Ga2Se2Te in R3m, at the lattice parameters of Sb2Se2Te; rVV10; density of states within about 0.2 eV of the Fermi level 0.507 states/eV per atom
In3GaPSb3 in R3m, at 0.5 GPa; r²SCAN+D4; density of states within about 0.2 eV of the Fermi level 0.030 states/eV per atom
Al2CuTi3 in P3m1; r²SCAN+SOC; density of states within about 0.2 eV of the Fermi level 0.944 states/eV per atom
NbNi4 in I4/m; HSE06; density of states within about 0.2 eV of the Fermi level 0.594 states/eV per atom; shear modulus (Hill average) 75.89 GPa; Young's modulus (Hill average) 204.4 GPa; elastic constant C11 303.9 GPa; elastic constant C12 167.2 GPa; elastic constant C13 192.4 GPa
Ga3P2Bi in P3m1; HSE06; density of states within about 0.2 eV of the Fermi level 0.041 states/eV per atom
LaCo2Si2 in I4/mmm, on the lattice of LaOs2Si2; PBEsol; density of states within about 0.2 eV of the Fermi level 0.760 states/eV per atom; spin polarisation near the Fermi level 21.91 %; largest spin moment on one atom 0.589 μB; Drude plasma energy (mean over directions) 4.062 eV; Drude plasma energy (in the basal plane) 3.771 eV; Drude plasma energy (along c) 4.591 eV
D022 Ni3W; HSE06; density of states within about 0.2 eV of the Fermi level 0.501 states/eV per atom; mean Fermi velocity 4.246 10⁵ m/s; shear modulus (Hill average) 105.3 GPa; Young's modulus (Hill average) 280.2 GPa; elastic constant C11 360.1 GPa; elastic constant C12 263.3 GPa
CaZnGa3 in I-4m2; HSE12; density of states within about 0.2 eV of the Fermi level 0.158 states/eV per atom; shear modulus (Hill average) 44.45 GPa; Young's modulus (Hill average) 107.3 GPa; elastic constant C11 114.0 GPa; elastic constant C12 26.35 GPa; elastic constant C13 32.20 GPa
CaMgAgAuZn in C2221; MS1; density of states within about 0.2 eV of the Fermi level 0.444 states/eV per atom
Ba2HgIn in Fm-3m; r²SCAN+D4; density of states within about 0.2 eV of the Fermi level 0.808 states/eV per atom; mean Fermi velocity 4.597 10⁵ m/s
HgCsSb in R3m; LDA; density of states within about 0.2 eV of the Fermi level 0.071 states/eV per atom
SnPtTi6 in Pm-3; PBEsol; density of states within about 0.2 eV of the Fermi level 1.107 states/eV per atom; shear modulus (Hill average) 66.73 GPa; Young's modulus (Hill average) 173.6 GPa; elastic constant C11 253.4 GPa; elastic constant C12 90.80 GPa; elastic constant C44 58.47 GPa
MnW3 in Fm-3m; HSE06; density of states within about 0.2 eV of the Fermi level 0.544 states/eV per atom; spin polarisation near the Fermi level 21.73 %; shear modulus (Hill average) 92.48 GPa; Young's modulus (Hill average) 245.5 GPa; elastic constant C11 338.6 GPa; elastic constant C12 186.1 GPa
MoV4 in R-3m, at p = 12 GPa; LDA; density of states within about 0.2 eV of the Fermi level 1.200 states/eV per atom
AuBaSi2Ge in I4mm; HSE06; density of states within about 0.2 eV of the Fermi level 0.181 states/eV per atom; shear modulus (Hill average) 51.49 GPa; Young's modulus (Hill average) 125.0 GPa; elastic constant C11 147.1 GPa; elastic constant C12 46.27 GPa; elastic constant C13 38.24 GPa
MnP-type NiSi in Pnma, biaxially strained by +2% in the (100) plane; HSE06; density of states within about 0.2 eV of the Fermi level 0.207 states/eV per atom; mean in-plane stress, positive in tension 4.204 GPa